r2SCAN meta-GGA predicts that Li4MgN2 in R-3m, rhombohedral has a D_calc of 2.05 g/cm3, a decomposition energy (negative if stable) of 15 meV per atom and an energy of cohesion of 3.09 eV per atom.